Calculated properties

Q: What does LAK on r²SCAN geometries give for an O atom (neighbours Ga at 1.78 Å (which has 3 O), Zn at 2.08 Å (4 O), In at 2.15 Å (5 O); 3.0 Å from the defect) at an O vacancy (charge +1; the missing O was bonded to 2 In, 1 Ga and 1 Zn; nearest metals In at 2.4 Å, In at 2.4 Å, Zn at 2.5 Å, Ga at 2.7 Å and Ga at 3.2 Å) in amorphous In-Ga-Zn-O (In:Ga:Zn = 2:1:3) (remark: not checked against measurements; a learned potential made the glass; it may ionize in a larger cell; this form is never the stable one in HSE06)?
A: The isotropic ¹⁷O hyperfine constant a_iso is -44.2 MHz, the ¹⁷O hyperfine principal value (smallest in magnitude) is -31.2 MHz, the ¹⁷O HFC tensor principal value of intermediate magnitude is -32.1 MHz and the largest-magnitude principal component of the oxygen-17 hyperfine interaction is -69.4 MHz.

Q: What does LAK on r²SCAN geometries give for an O atom (neighbours Ga at 1.83 Å (which has 3 O), Ga at 1.86 Å (4 O), Zn at 1.99 Å (4 O); 2.99 Å from the defect) at an O vacancy (charge +1; the missing O was bonded to 3 Ga; nearest metals Ga at 1.8 Å, Ga at 2.4 Å, Ga at 2.8 Å, Ga at 2.9 Å and Ga at 3.1 Å) in amorphous In-Ga-Zn oxide (In:Ga:Zn = 1:4:1) (remark: not checked against measurements; a learned potential made the glass; this form is never the stable one in HSE06)?
A: The isotropic ¹⁷O hyperfine constant a_iso is -51.2 MHz, the ¹⁷O hyperfine principal value (smallest in magnitude) is -39.6 MHz, the ¹⁷O HFC tensor principal value of intermediate magnitude is -40.2 MHz and the largest-magnitude principal component of the oxygen-17 hyperfine interaction is -73.9 MHz.

Task: estimate the HSE06 on r²SCAN geometries result for an O atom (neighbours Ga at 1.81 Å (which has 4 O), Ga at 1.88 Å (4 O), In at 2.18 Å (4 O); 3.3 Å from the defect) at an O vacancy holding one H (charge 0; as H on metal; the missing O was bonded to 2 In and 1 Zn; nearest metals In at 1.9 Å, In at 2.3 Å, Zn at 2.4 Å, In at 3.2 Å and Zn at 3.3 Å) in amorphous InGaZnO4 of low density (5.53 g/cm³) (remark: not checked against measurements; a learned potential made the glass; this form is never the stable one in HSE06).
Answer: isotropic ¹⁷O hyperfine constant a_iso -59.7 MHz, ¹⁷O hyperfine principal value (smallest in magnitude) -53.0 MHz, ¹⁷O HFC tensor principal value of intermediate magnitude -53.2 MHz and largest-magnitude principal component of the oxygen-17 hyperfine interaction -72.9 MHz

Task: estimate the DFT (r2SCAN) result for an O atom (neighbours Ga at 1.82 Å (which has 3 O), Zn at 1.93 Å (4 O), Zn at 2.09 Å (4 O); 2.88 Å from the defect) at an O vacancy (charge +1; the missing O was bonded to 1 Ga and 3 Zn; nearest metals Ga at 1.7 Å, Zn at 1.9 Å, Zn at 2.2 Å, Zn at 2.7 Å and Zn at 3.3 Å) in amorphous Ga-Zn oxide (Ga:Zn = 1:5) (remark: not checked against measurements; a learned potential made the glass; the structure isn't a minimum in HSE06; this form is never the stable one in HSE06).
Answer: isotropic ¹⁷O hyperfine constant a_iso -27.6 MHz, ¹⁷O hyperfine principal value (smallest in magnitude) -12.1 MHz, ¹⁷O HFC tensor principal value of intermediate magnitude -12.4 MHz and largest-magnitude principal component of the oxygen-17 hyperfine interaction -58.3 MHz

Q: What does HSE06 on r²SCAN geometries give for an O atom (neighbours Ga at 1.81 Å (which has 3 O), In at 2.07 Å (5 O), In at 2.17 Å (6 O); 2.75 Å from the defect) at an O vacancy (charge +1; the missing O was bonded to 2 Ga and 1 Zn; nearest metals Ga at 1.7 Å, Ga at 1.8 Å, Zn at 2.0 Å, Ga at 2.7 Å and Zn at 3.4 Å) in amorphous In-Ga-Zn-O (In:Ga:Zn = 1:3:2) (remark: not checked against measurements; a learned potential made the glass; this form is never the stable one in HSE06)?
A: The isotropic ¹⁷O hyperfine constant a_iso is -29.4 MHz, the ¹⁷O hyperfine principal value (smallest in magnitude) is -20.8 MHz, the ¹⁷O HFC tensor principal value of intermediate magnitude is -21.4 MHz and the largest-magnitude principal component of the oxygen-17 hyperfine interaction is -45.9 MHz.

Task: estimate the DFT (r2SCAN) result for an O atom (neighbours Zn at 1.97 Å (which has 4 O), Zn at 2.03 Å (4 O), Zn at 2.04 Å (4 O), Zn at 2.14 Å (4 O); H at 2.28 Å; 2.28 Å from the defect) with the most spin in its sphere at interstitial H (charge 0; as H on metal; nearest metals Zn at 1.7 Å, Zn at 1.8 Å, Zn at 1.9 Å, Zn at 2.8 Å and Zn at 3.5 Å) in a-GaZnO (Ga:Zn = 1:2) (remark: a learned potential made the glass; the structure isn't a minimum in HSE06; this form is never the stable one in HSE06).
Answer: isotropic ¹⁷O hyperfine constant a_iso -59.0 MHz, ¹⁷O hyperfine principal value (smallest in magnitude) -23.0 MHz, ¹⁷O HFC tensor principal value of intermediate magnitude -24.0 MHz and largest-magnitude principal component of the oxygen-17 hyperfine interaction -129 MHz

Task: estimate the LAK on r²SCAN geometries result for an O atom (neighbours Ga at 1.88 Å (which has 4 O), Ga at 1.91 Å (5 O), Ga at 2.01 Å (5 O); 2.56 Å from the defect) at an O vacancy (charge +1; the missing O was bonded to 3 Ga; nearest metals Ga at 1.7 Å, Ga at 2.0 Å, Ga at 2.8 Å, Ga at 3.1 Å and Ga at 3.4 Å) in Ga2O3 in the amorphous state (remark: not checked against measurements; a learned potential made the glass; it may ionize in a larger cell; this form is never the stable one in HSE06).
Answer: isotropic ¹⁷O hyperfine constant a_iso -197 MHz, ¹⁷O hyperfine principal value (smallest in magnitude) -187 MHz, ¹⁷O HFC tensor principal value of intermediate magnitude -188 MHz and largest-magnitude principal component of the oxygen-17 hyperfine interaction -218 MHz

Task: estimate the LAK on r²SCAN geometries result for an O atom (neighbours Ga at 1.88 Å (which has 3 O), Ga at 1.88 Å (5 O), Zn at 2.32 Å (5 O), In at 2.51 Å (5 O); 3.17 Å from the defect) at an O vacancy (charge +1; the missing O was bonded to 1 In and 2 Ga; nearest metals Ga at 1.6 Å, Ga at 2.0 Å, In at 2.5 Å, Zn at 3.4 Å and Zn at 3.5 Å) in amorphous In-Ga-Zn-O (In:Ga:Zn = 2:1:2) (remark: not checked against measurements; a learned potential made the glass; the structure isn't a minimum in HSE06; it may ionize in a larger cell; this form is never the stable one in HSE06).
Answer: isotropic ¹⁷O hyperfine constant a_iso -36.1 MHz, ¹⁷O hyperfine principal value (smallest in magnitude) -25.8 MHz, ¹⁷O HFC tensor principal value of intermediate magnitude -26.0 MHz and largest-magnitude principal component of the oxygen-17 hyperfine interaction -56.5 MHz

Q: What does DFT (r2SCAN) give for an O atom (neighbours Ga at 1.82 Å (which has 4 O), Ga at 1.90 Å (3 O), Ga at 1.90 Å (4 O); 2.93 Å from the defect) at an O vacancy holding one H (charge 0; as H on metal; the missing O was bonded to 3 Ga; nearest metals Ga at 1.6 Å, Ga at 1.9 Å, Ga at 2.1 Å, Ga at 3.6 Å and Ga at 3.6 Å) in amorphous Ga-Zn oxide (Ga:Zn = 2:1) (remark: not checked against measurements; a learned potential made the glass; this form is never the stable one in HSE06)?
A: The isotropic ¹⁷O hyperfine constant a_iso is -91.0 MHz, the ¹⁷O hyperfine principal value (smallest in magnitude) is -75.0 MHz, the ¹⁷O HFC tensor principal value of intermediate magnitude is -76.0 MHz and the largest-magnitude principal component of the oxygen-17 hyperfine interaction is -122 MHz.

Task: estimate the HSE06 on r²SCAN geometries result for an O atom (neighbours Ga at 1.81 Å (which has 3 O), Ga at 2.07 Å (5 O), In at 2.16 Å (5 O), Zn at 2.34 Å (5 O); 3.1 Å from the defect) at an O vacancy (charge +1; the missing O was bonded to 2 Ga and 1 Zn; nearest metals Ga at 1.6 Å, Ga at 1.8 Å, Zn at 2.5 Å, Ga at 3.4 Å and Zn at 3.5 Å) in amorphous In-Ga-Zn-O (In:Ga:Zn = 1:3:6) (remark: not checked against measurements; a learned potential made the glass; this form is never the stable one in HSE06).
Answer: isotropic ¹⁷O hyperfine constant a_iso -15.1 MHz, ¹⁷O hyperfine principal value (smallest in magnitude) -1.3 MHz, ¹⁷O HFC tensor principal value of intermediate magnitude -1.6 MHz and largest-magnitude principal component of the oxygen-17 hyperfine interaction -42.5 MHz

Q: What does DFT (r2SCAN) give for an O atom (neighbours Zn at 1.90 Å (which has 4 O), Zn at 1.94 Å (4 O), Zn at 2.06 Å (4 O), In at 2.28 Å (4 O); 3.19 Å from the defect) at an O vacancy holding one H (charge 0; as H on metal; the missing O was bonded to 1 In and 2 Zn; nearest metals In at 1.6 Å, Zn at 2.2 Å, Zn at 2.4 Å, Zn at 3.1 Å and Ga at 3.4 Å) in amorphous In-Ga-Zn-O (In:Ga:Zn = 1:1:2) (remark: not checked against measurements; a learned potential made the glass; it may ionize in a larger cell; this form is never the stable one in HSE06)?
A: The isotropic ¹⁷O hyperfine constant a_iso is -61.5 MHz, the ¹⁷O hyperfine principal value (smallest in magnitude) is -46.3 MHz, the ¹⁷O HFC tensor principal value of intermediate magnitude is -46.4 MHz and the largest-magnitude principal component of the oxygen-17 hyperfine interaction is -91.9 MHz.

Task: estimate the DFT (r2SCAN) result for an O atom (neighbours Zn at 1.94 Å (which has 5 O), In at 2.06 Å (5 O), In at 2.17 Å (4 O), Zn at 2.29 Å (5 O); 3.17 Å from the defect) at an O vacancy (charge +1; the missing O was bonded to 2 In and 2 Zn; nearest metals In at 1.7 Å, Zn at 2.2 Å, Zn at 2.5 Å, In at 2.6 Å and Zn at 2.9 Å) in amorphous In-Zn oxide (In:Zn = 1:2) (remark: not checked against measurements; a learned potential made the glass; it may ionize in a larger cell; this form is never the stable one in HSE06).
Answer: isotropic ¹⁷O hyperfine constant a_iso -42.3 MHz, ¹⁷O hyperfine principal value (smallest in magnitude) -26.8 MHz, ¹⁷O HFC tensor principal value of intermediate magnitude -27.1 MHz and largest-magnitude principal component of the oxygen-17 hyperfine interaction -73.2 MHz

Q: What does LAK on r²SCAN geometries give for an O atom (neighbours Ga at 1.89 Å (which has 4 O), Zn at 1.96 Å (3 O), Zn at 1.99 Å (4 O), Zn at 2.31 Å (4 O); 3.2 Å from the defect) at an O vacancy (charge +1; the missing O was bonded to 2 Ga and 1 Zn; nearest metals Zn at 1.9 Å, Ga at 2.1 Å, Ga at 2.3 Å, Ga at 3.2 Å and Zn at 3.2 Å) in amorphous Ga-Zn oxide (Ga:Zn = 1:1) (remark: not checked against measurements; a learned potential made the glass; it may ionize in a larger cell; this form is never the stable one in HSE06)?
A: The isotropic ¹⁷O hyperfine constant a_iso is -64.6 MHz, the ¹⁷O hyperfine principal value (smallest in magnitude) is -58.7 MHz, the ¹⁷O HFC tensor principal value of intermediate magnitude is -58.9 MHz and the largest-magnitude principal component of the oxygen-17 hyperfine interaction is -76.1 MHz.

Q: What does HSE06 on r²SCAN geometries give for an O atom (neighbours Zn at 1.93 Å (which has 4 O), In at 2.04 Å (4 O), In at 2.21 Å (5 O), In at 2.30 Å (5 O); 2.46 Å from the defect) at an O vacancy (charge +1; the missing O was bonded to 2 In and 1 Ga; nearest metals In at 1.7 Å, Ga at 2.0 Å, In at 2.3 Å, In at 3.0 Å and In at 3.4 Å) in amorphous In-Ga-Zn oxide (In:Ga:Zn = 3:1:1) (remark: not checked against measurements; a learned potential made the glass; it may ionize in a larger cell; this form is never the stable one in HSE06)?
A: The isotropic ¹⁷O hyperfine constant a_iso is -83.0 MHz, the ¹⁷O hyperfine principal value (smallest in magnitude) is -63.0 MHz, the ¹⁷O HFC tensor principal value of intermediate magnitude is -64.0 MHz and the largest-magnitude principal component of the oxygen-17 hyperfine interaction is -121 MHz.

Q: What does HSE06 on r²SCAN geometries give for an O atom (neighbours Ga at 1.93 Å (which has 3 O), Ga at 1.93 Å (4 O), Zn at 2.00 Å (5 O), Zn at 2.12 Å (4 O); 2.09 Å from the defect) at an O vacancy (charge +1; the missing O was bonded to 2 Ga and 1 Zn; nearest metals Ga at 1.6 Å, Zn at 1.8 Å, Ga at 2.0 Å, Ga at 3.3 Å and Ga at 3.4 Å) in amorphous In-Ga-Zn-O (In:Ga:Zn = 1:1:4) (remark: not checked against measurements; a learned potential made the glass; it may ionize in a larger cell; this form is never the stable one in HSE06)?
A: The isotropic ¹⁷O hyperfine constant a_iso is -79.3 MHz, the ¹⁷O hyperfine principal value (smallest in magnitude) is -72.5 MHz, the ¹⁷O HFC tensor principal value of intermediate magnitude is -72.7 MHz and the largest-magnitude principal component of the oxygen-17 hyperfine interaction is -92.6 MHz.

Task: estimate the LAK on r²SCAN geometries result for an O atom (neighbours Ga at 1.92 Å (which has 5 O), In at 2.22 Å (6 O), In at 2.32 Å (6 O), In at 2.39 Å (5 O); 2.55 Å from the defect) at interstitial H (charge 0; as H on metal; nearest metals Ga at 1.9 Å, Zn at 2.6 Å, Ga at 2.7 Å, Ga at 2.8 Å and In at 2.9 Å) in amorphous In-Ga-Zn-O (In:Ga:Zn = 2:1:1) (remark: a learned potential made the glass; this form is never the stable one in HSE06).
Answer: isotropic ¹⁷O hyperfine constant a_iso -11.4 MHz, ¹⁷O hyperfine principal value (smallest in magnitude) -5.0 MHz, ¹⁷O HFC tensor principal value of intermediate magnitude -5.2 MHz and largest-magnitude principal component of the oxygen-17 hyperfine interaction -24.0 MHz

Task: estimate the HSE06 on r²SCAN geometries result for an O atom (neighbours Ga at 1.94 Å (which has 5 O), Zn at 2.02 Å (4 O), Ga at 2.03 Å (4 O), In at 2.31 Å (4 O); 1.83 Å from the defect) at an O vacancy holding one H (charge 0; as H on metal; the missing O was bonded to 1 In and 2 Ga; nearest metals In at 1.5 Å, Ga at 1.8 Å, Zn at 2.3 Å, Ga at 2.8 Å and Zn at 3.7 Å) in amorphous In-Ga-Zn-O (In:Ga:Zn = 1:2:1) (remark: not checked against measurements; a learned potential made the glass; this form is never the stable one in HSE06).
Answer: isotropic ¹⁷O hyperfine constant a_iso -41.9 MHz, ¹⁷O hyperfine principal value (smallest in magnitude) -28.1 MHz, ¹⁷O HFC tensor principal value of intermediate magnitude -28.3 MHz and largest-magnitude principal component of the oxygen-17 hyperfine interaction -69.4 MHz

Q: What does DFT (r2SCAN) give for an O atom (neighbours Ga at 1.83 Å (which has 4 O), Zn at 1.91 Å (4 O), Ga at 1.91 Å (4 O); 2.11 Å from the defect) at an O vacancy (charge +1; the missing O was bonded to 2 Ga and 1 Zn; nearest metals Ga at 1.6 Å, Ga at 1.7 Å, Zn at 2.2 Å, Ga at 2.9 Å and Ga at 3.2 Å) in a-GaZnO (Ga:Zn = 5:1) (remark: not checked against measurements; a learned potential made the glass; this form is never the stable one in HSE06)?
A: The isotropic ¹⁷O hyperfine constant a_iso is -93.0 MHz, the ¹⁷O hyperfine principal value (smallest in magnitude) is -85.0 MHz, the ¹⁷O HFC tensor principal value of intermediate magnitude is -85.0 MHz and the largest-magnitude principal component of the oxygen-17 hyperfine interaction is -109 MHz.

Q: What does LAK on r²SCAN geometries give for an O atom (neighbours Zn at 1.99 Å (which has 4 O), In at 2.03 Å (4 O), In at 2.33 Å (4 O), In at 2.38 Å (6 O); 3.02 Å from the defect) at an O vacancy (charge +1; the missing O was bonded to 3 In; nearest metals In at 2.1 Å, In at 2.3 Å, In at 3.0 Å, Zn at 3.4 Å and Zn at 3.4 Å) in amorphous In-Ga-Zn-O (In:Ga:Zn = 3:1:2) (remark: not checked against measurements; a learned potential made the glass; it may ionize in a larger cell; this form is never the stable one in HSE06)?
A: The isotropic ¹⁷O hyperfine constant a_iso is -91.0 MHz, the ¹⁷O hyperfine principal value (smallest in magnitude) is -74.0 MHz, the ¹⁷O HFC tensor principal value of intermediate magnitude is -75.0 MHz and the largest-magnitude principal component of the oxygen-17 hyperfine interaction is -124 MHz.

Q: What does HSE06 on r²SCAN geometries give for an O atom (neighbours In at 2.10 Å (which has 6 O), In at 2.12 Å (4 O), In at 2.18 Å (6 O); 3.3 Å from the defect) at an O vacancy (charge +1; the missing O was bonded to 2 In and 2 Zn; nearest metals Zn at 1.9 Å, In at 2.0 Å, In at 2.1 Å, Zn at 2.3 Å and Zn at 3.1 Å) in a-InZnO (In:Zn = 1:1) (remark: not checked against measurements; a learned potential made the glass; it may ionize in a larger cell; this form is never the stable one in HSE06)?
A: The isotropic ¹⁷O hyperfine constant a_iso is -35.9 MHz, the ¹⁷O hyperfine principal value (smallest in magnitude) is -25.8 MHz, the ¹⁷O HFC tensor principal value of intermediate magnitude is -26.0 MHz and the largest-magnitude principal component of the oxygen-17 hyperfine interaction is -56.0 MHz.

Q: What does DFT (r2SCAN) give for an O atom (neighbours Ga at 1.86 Å (which has 4 O), Ga at 1.87 Å (3 O), Ga at 1.99 Å (4 O); 3.68 Å from the defect) at an O vacancy holding one H (charge 0; as H on metal; the missing O was bonded to 1 In and 2 Ga; nearest metals In at 1.9 Å, Ga at 2.0 Å, Ga at 2.3 Å, Ga at 3.2 Å and Ga at 3.6 Å) in a-InGaO (In:Ga = 1:5) (remark: not checked against measurements; a learned potential made the glass; this form is never the stable one in HSE06)?
A: The isotropic ¹⁷O hyperfine constant a_iso is -78.0 MHz, the ¹⁷O hyperfine principal value (smallest in magnitude) is -61.0 MHz, the ¹⁷O HFC tensor principal value of intermediate magnitude is -62.0 MHz and the largest-magnitude principal component of the oxygen-17 hyperfine interaction is -111 MHz.

Task: estimate the HSE06 on r²SCAN geometries result for an O atom (neighbours Ga at 2.10 Å (which has 4 O), In at 2.13 Å (6 O), In at 2.28 Å (5 O), In at 2.29 Å (7 O); 3.08 Å from the defect) at an O vacancy (charge +1; the missing O was bonded to 1 In and 2 Ga; nearest metals Ga at 1.7 Å, Ga at 1.7 Å, In at 2.6 Å, In at 3.6 Å and In at 3.9 Å) in a-InGaO (In:Ga = 1:1) (remark: not checked against measurements; a learned potential made the glass; this form is never the stable one in HSE06).
Answer: isotropic ¹⁷O hyperfine constant a_iso -40.8 MHz, ¹⁷O hyperfine principal value (smallest in magnitude) -30.6 MHz, ¹⁷O HFC tensor principal value of intermediate magnitude -30.7 MHz and largest-magnitude principal component of the oxygen-17 hyperfine interaction -61.3 MHz

Q: What does HSE06 on r²SCAN geometries give for an O atom (neighbours Ga at 1.85 Å (which has 3 O), Zn at 1.92 Å (4 O), In at 2.13 Å (5 O); 3.26 Å from the defect) at an O vacancy holding two H (charge +1; as H2; the missing O was bonded to 2 In, 1 Ga and 1 Zn; nearest metals Ga at 2.0 Å, Zn at 2.6 Å, In at 2.8 Å, In at 3.1 Å and In at 3.6 Å) in amorphous In-Ga-Zn oxide (In:Ga:Zn = 3:2:1) (remark: not checked against measurements; a learned potential made the glass; it may ionize in a larger cell; this form is never the stable one in HSE06)?
A: The isotropic ¹⁷O hyperfine constant a_iso is -100 MHz, the ¹⁷O hyperfine principal value (smallest in magnitude) is -89.0 MHz, the ¹⁷O HFC tensor principal value of intermediate magnitude is -89.0 MHz and the largest-magnitude principal component of the oxygen-17 hyperfine interaction is -121 MHz.

Q: What does LAK on r²SCAN geometries give for an O atom (neighbours Ga at 1.92 Å (which has 5 O), Zn at 2.01 Å (4 O), In at 2.15 Å (6 O); 2.89 Å from the defect) at an O vacancy (charge +1; the missing O was bonded to 1 In, 1 Ga and 1 Zn; nearest metals In at 1.5 Å, Zn at 2.1 Å, Zn at 2.8 Å, Ga at 3.2 Å and Ga at 3.4 Å) in amorphous In-Ga-Zn oxide (In:Ga:Zn = 4:2:3) (remark: not checked against measurements; a learned potential made the glass; this form is never the stable one in HSE06)?
A: The isotropic ¹⁷O hyperfine constant a_iso is -56.1 MHz, the ¹⁷O hyperfine principal value (smallest in magnitude) is -46.3 MHz, the ¹⁷O HFC tensor principal value of intermediate magnitude is -46.9 MHz and the largest-magnitude principal component of the oxygen-17 hyperfine interaction is -75.2 MHz.

Task: estimate the HSE06 on r²SCAN geometries result for an O atom (neighbours Ga at 1.80 Å (which has 3 O), In at 2.11 Å (5 O), In at 2.11 Å (5 O); 3.14 Å from the defect) at an O vacancy (charge +1; the missing O was bonded to 3 In and 1 Ga; nearest metals Ga at 1.9 Å, In at 2.3 Å, In at 2.5 Å, In at 2.8 Å and In at 3.5 Å) in amorphous In-Ga-Zn-O (In:Ga:Zn = 10:1:1) (remark: not checked against measurements; a learned potential made the glass; this form is never the stable one in HSE06).
Answer: isotropic ¹⁷O hyperfine constant a_iso -42.3 MHz, ¹⁷O hyperfine principal value (smallest in magnitude) -34.9 MHz, ¹⁷O HFC tensor principal value of intermediate magnitude -35.4 MHz and largest-magnitude principal component of the oxygen-17 hyperfine interaction -56.6 MHz